Computed values

Task: estimate the PBEsol ΔSCF on r2SCAN geometries result for the O_i–O_i center in α-Al2O3 (charge -2, atom: Al with 5 O at 1.79 to 1.88 Å, 1.8 Å from the defect) (remark: such values missed their lab check, which had only other elements).
Answer: Al 2p core-level binding energy shift from the defect-free crystal -0.78 eV

Q: What does PBEsol ΔSCF on r2SCAN geometries give for the H_i–v_N center in AlN (charge +2, atom: Al with 3 N at 1.83 to 1.84 Å, 2.0 Å from the defect) (remark: such values missed their lab check, which had only other elements; the H fills the vacancy)?
A: The Al 2p core-level binding energy shift from the defect-free crystal is 1.56 eV.